Computed values

compound  space group  case  functional  remark  WF [eV]  measured
bcc Fe  Im3̄m, no. 229  (001) slab, t_film = 8.5 Å  DFT-PBE  -  3.92  work function 4.68 eV (bcc, single crystal, (001) face)
BaAl4  I4/mmm  (100) surface, 13.7 Å film  DFT-r2SCAN  -  3.49  -
MoP  P6̄m2, no. 187  (112̄0) slab, t_film = 9.6 Å  DFT-PBEsol  -  4.60  -
MgLaHg₂  Fm3̄m, no. 225  (110) slab, t_film = 5.3 Å  DFT-PBE  -  3.55  -
VTaO₄  Cmmm, no. 65  (010) slab, t_film = 10.0 Å  DFT-PBEsol  -  4.74  -
half-Heusler VFeSb  -  (110) slab, t_film = 10.2 Å  DFT (LDA)  doubtful  4.55  -
Ru  -  (0001) slab, thickness: approx. 9 Å  DFT-PBE  -  5.01  -
ZrTi2N2O  I4mm  (110) surface, 10.9 Å film  DFT-PBE  -  2.41  -
γ''-FeN  -  (110) slab, t_film = 7.5 Å  DFT-PBE  -  5.07  -
rutile-type RuO₂  -  (001) slab, t_film = 6.2 Å  DFT-PBEsol  -  4.46  RuO2 (P42/mnm): work function 5 eV
YCuCoP₂  I4̄m2, no. 119  (100) slab, t_film = 3.9 Å  DFT (LDA)  -  4.85  -
Y2C  -  (11-20) film, about 7 Å thick, with Lu for the outermost Y  DFT (LDA)  -  3.11  -
CuO  P42/mmc  (101) surface, 5.0 Å film  LDA+U  -  5.77  CuO (C2/c): work function 5.34 eV (photoelectric threshold of semiconductor, surface possibly not fully clean)
TiN  -  (110) slab, t_film = 5.9 Å  DFT-PBE  -  3.27  TiN (Fm-3m): work function 4.6 eV
Nb3V  Pmma  (100) surface, 6.4 Å film  DFT-PBE  -  3.88  -
WHfSe₄  Cm, no. 8  freestanding sheet, 2L  r²SCAN+rVV10  -  5.83  -
CdSnSb₂  R3m, no. 160  (112̄0) slab, t_film = 7.1 Å  DFT-PBE  -  4.74  -
NbCo₃  P6₃/mmc, no. 194  (101̄0) slab, t_film = 9.0 Å  DFT-PBE  -  4.22  -
rhombohedral Sb  R3̄m, no. 166  (0001) slab, t_film = 14.7 Å  DFT-PBEsol  -  4.25  Sb (R-3m): work function 4.55 eV (polycrystal, preferred literature value)
hcp Ir  P63/mmc  (0001) surface, 11.1 Å film  DFT-PBE  -  5.56  Ir (fcc (A1), Fm-3m): work function 5.4 eV
B6C3SeS2  -  Sb substituting for S in a sheet, 1 in 6  PBE+D3(BJ)  doubtful  4.03  -
SiC  Cm, no. 8  (010) slab, t_film = 8.4 Å  DFT-PBE  -  4.83  SiC (phase not stated): work function 3.5 eV (thermionic emission)
CsCl-type LiAg  -  (110) slab, t_film = 17.6 Å  DFT-PBEsol  -  3.51  -
HfSTe  P3m1  sheet, 4 layers  PBE+D3(BJ)  doubtful  4.63  -